Ga1 Ni2 Sc4 Zn1 (R3̄m), Pt substitutional on Ni, sublattice concentration 1/8 | r²SCAN | substitutional energy: -1.9 eV
Ag2 Ba1 Zn2 (I4/mmm), Li substitutional on Zn, sublattice concentration 1/10 | r²SCAN+D3(BJ) | substitutional energy: 0.1 eV
Au1 Sb1 (R3̄m), Bi substitutional on Sb, sublattice concentration 1/14 | r²SCAN | substitutional energy: 0.1 eV
ordered Mg₀.₅Zn₀.₅Se (P3m1), Sb substitutional on Se (next to 1 Mg and 3 Zn), sublattice concentration 1/18 | PET-OMat-S+D3(BJ) (machine-learned potential) | substitutional energy: 2.3 eV
Co7Ag (P1), Cd substituting for Ag, 1 in 4 | PBEsol | substitutional energy: 0.0 eV
V2MoFe (P4/mmm), Cu substituting for Fe, 1 in 8 | r²SCAN (remark: doubtful: the reference from which the result counts may be unsound) | substitutional energy: 0.4 eV
In1 N3 Zr4 (P6₃/mmc), P substitutional on N (site 2 of 2), sublattice concentration 1/18 | PBEsol | substitutional energy: 2.5 eV
Ag3 P1 S4 (Pmn2₁), Rh substitutional on P, sublattice concentration 1/4 | HSE06 | substitutional energy: 1.9 eV
Sn3Ge2Se10 (P-3m1), In substituting for Sn (site 2 of 2), 1 in 9 | LDA (remark: doubtful: it includes the strain energy of another functional's geometry) | substitutional energy: 0.0 eV
chalcopyrite AgGaS₂, Cr substitutional on Ag, sublattice concentration 1/8 | r²SCAN | substitutional energy: 0.0 eV
ordered Ga₀.₇₅Al₀.₂₅Se (P3m1), Bi substitutional on Se (site 5 of 8), sublattice concentration 1/24 | rVV10 | substitutional energy: 2.1 eV
InGa5AlSb7 (Cm), Ge substituting for Sb (site 4 of 7), 1 in 21 | PBEsol | substitutional energy: 0.4 eV
tetragonal SrCuO₂, Gd substitutional on Sr, sublattice concentration 1/8 | PBEsol (remark: doubtful) | substitutional energy: -2.6 eV
Ge1 La1 Ta1 (P4/nmm), Ga substitutional on Ge, sublattice concentration 1/8 | rev-vdW-DF2 (remark: doubtful: it includes the strain energy of another functional's geometry) | substitutional energy: 0.8 eV
La1 Mn1 O3 (Pnma), Cd substitutional on Mn, sublattice concentration 1/8 | vdW-DF-cx (remark: doubtful: it includes the strain energy of another functional's geometry) | substitutional energy: 1.9 eV
As1 H1 Sr1 (P2₁/m), Si substitutional on As, sublattice concentration 1/16 | r²SCAN+D3(BJ)-ATM | substitutional energy: 2.4 eV
Ni3 Pt1 Si2 (P4mm), Al substitutional on Si (next to 5 Ni and 4 Pt), sublattice concentration 1/8 | OFR2 (remark: doubtful: it includes the strain energy of another functional's geometry) | substitutional energy: -0.1 eV
Ba1 Ir8 P4 (P1̄), As substitutional on P, sublattice concentration 1/8 | HSE06 | substitutional energy: 1.0 eV
O4 V2 Zn1 (I4₁/amd), Ru substitutional on vanadium, sublattice concentration 1/8 | r²SCAN (remark: doubtful: the cells may be in different spin or electronic states, so their differences needn't come from the stated change) | substitutional energy: 3.9 eV
B3 Re1 U1 (P6₃/mmc), Zr substitutional on U, sublattice concentration 1/6 | PBEsol | substitutional energy: -0.2 eV
Ga4 Ir1 Ni3 Y2 (C222), Cu substitutional on Ni (4-fold site), sublattice concentration 1/9 | HSE06 | substitutional energy: 0.6 eV
ordered Mg₀.₅Hg₀.₅Te (P3m1), Li substitutional on Mg, sublattice concentration 1/9 | PBEsol | substitutional energy: 0.7 eV
6R-TaSe2 (R3m), Ti substituting for Ta (site 1 of 2), 1 in 8 | r²SCAN+rVV10 (remark: doubtful: it includes the strain energy of another functional's geometry) | substitutional energy: -1.3 eV
Cu1 K1 S1 (Pnma), Cd substitutional on Cu, sublattice concentration 1/8 | LDA (remark: doubtful: it includes the strain energy of another functional's geometry) | substitutional energy: 1.2 eV